First-principles data

formula; space group; case; theory; mean shielding of ¹⁹F [ppm]; spread of ¹⁹F's shielding between its sites [ppm]
tetragonal BaPdF4; #127; element: F; r2SCAN-L; 543; 0